Task: estimate the DFT-r2SCAN result for Bi2O9Si3 (P63/m).
Answer: modulus of rigidity (G) 46 GPa and Young's modulus 109 GPa

Q: What does r2SCAN+rVV10 give for TiAl2 (Cmmm)?
A: The modulus of rigidity (G) is 91 GPa and the Young's modulus is 217 GPa.

Q: What does DFT-PBEsol give for MgZnGe (P4/nmm)?
A: The modulus of rigidity (G) is 17 GPa and the Young's modulus is 48 GPa.

Task: estimate the DFT-r2SCAN result for Co2Ga8Mn (I4/mmm).
Answer: modulus of rigidity (G) 58 GPa and Young's modulus 147 GPa

Q: What does r2SCAN+U give for Ni11O13Zn2 (Immm)?
A: The modulus of rigidity (G) is 102 GPa and the Young's modulus is 263 GPa.

Task: estimate the DFT (LDA) result for Sc6N5 (C2/m).
Answer: modulus of rigidity (G) 143 GPa and Young's modulus 342 GPa

Q: What does DFT-PBEsol give for AsTe3Zr3 (P63/m)?
A: The modulus of rigidity (G) is 33 GPa and the Young's modulus is 83 GPa.

Q: What does r2SCAN+rVV10 give for AuBiIn (R-3m)?
A: The modulus of rigidity (G) is 13 GPa and the Young's modulus is 35 GPa.

Task: estimate the DFT-r2SCAN result for Tb2Sn2O7 (Fd-3m).
Answer: modulus of rigidity (G) 103 GPa and Young's modulus 262 GPa

Q: What does DFT-r2SCAN give for PdTa (P4/nmm)?
A: The modulus of rigidity (G) is 78 GPa and the Young's modulus is 209 GPa.

Task: estimate the DFT-r2SCAN result for Ca2FeN2 (C2/m).
Answer: modulus of rigidity (G) 45 GPa and Young's modulus 114 GPa

Task: estimate the DFT-r2SCAN result for FeSb2Y6 (P-62m).
Answer: modulus of rigidity (G) 32 GPa and Young's modulus 81 GPa

Task: estimate the DFT-PBEsol result for Sc2WC2 (C2/c).
Answer: modulus of rigidity (G) 111 GPa and Young's modulus 271 GPa

Q: What does r2SCAN+rVV10 give for CuIn3Sb2Te2 (Cmm2)?
A: The modulus of rigidity (G) is 21 GPa and the Young's modulus is 54 GPa.

Task: estimate the DFT-r2SCAN result for Cu3DyS3 (R-3).
Answer: modulus of rigidity (G) 39 GPa and Young's modulus 101 GPa

Task: estimate the DFT-r2SCAN result for half-Heusler AuPbY.
Answer: modulus of rigidity (G) 39 GPa and Young's modulus 101 GPa

Task: estimate the DFT-r2SCAN result for CaAl2Si2-type As2BaMg2.
Answer: modulus of rigidity (G) 37 GPa and Young's modulus 88 GPa

Q: What does r2SCAN+rVV10 give for Pt2Bi3Sb (P21)?
A: The modulus of rigidity (G) is 42 GPa and the Young's modulus is 112 GPa.

Task: estimate the DFT-r2SCAN result for D019 Ir3Mo.
Answer: modulus of rigidity (G) 205 GPa and Young's modulus 518 GPa

Q: What does DFT-r2SCAN give for B6Cd4O13 (I-43m)?
A: The modulus of rigidity (G) is 70 GPa and the Young's modulus is 187 GPa.

Task: estimate the DFT-r2SCAN result for As2NdPd4 (P42/mnm).
Answer: modulus of rigidity (G) 43 GPa and Young's modulus 118 GPa

Task: estimate the DFT-r2SCAN result for CaNiSi (Pnma).
Answer: modulus of rigidity (G) 40 GPa and Young's modulus 105 GPa

Q: What does DFT-r2SCAN give for Cu4GePt5 (P4/m)?
A: The modulus of rigidity (G) is 63 GPa and the Young's modulus is 172 GPa.

Task: estimate the r2SCAN+rVV10 result for AgAsPtS2 (Cmc21).
Answer: modulus of rigidity (G) 22 GPa and Young's modulus 63 GPa